Calculated properties

Task: estimate the vdW-DF result for B1 YN ((001) in-plane biaxial strain of +1.5%).
Answer: strain energy 6.587 meV per atom and half-trace of the in-plane stress tensor (compression negative) 4.562 GPa